compound & symmetry & theory & remark & highest phonon wavenumber at q = 0 (without LO–TO splitting) [cm⁻¹] \\
\hline
Ti$_7$Ga$_2$O$_6$ & C2/m, #12 & r²SCAN & without LO-TO splitting & 690 \\